Computed values

Within hybrid DFT (HSE06), a neutral C interstitial in Y2AuIn8 in P4/mmm (33-atom cell, from the pure elements) (remark: doubtful: it includes the strain energy of another functional's geometry) is found to have an E_form of 2.28 eV.

Within hybrid DFT (HSE06), a neutral Ga-on-Cu antisite defect (Ga_Cu) (site 2 of 2) in Cu₆InGa in P6̄m2 (24-atom host supercell, chemical potentials taken from the elemental phases) (remark: doubtful: it includes the strain energy of another functional's geometry) is found to have an E_form of 0.09 eV.